DFT results

* GeNiPdSi in Pmn2<sub>1</sub>, orthorhombic, +3% biaxial strain parallel to (001): PET-OMAD-S (machine-learned potential) ΔE vs. the undeformed cell 14.81 meV atom⁻¹, average in-plane stress (tensile positive) 5.414 GPa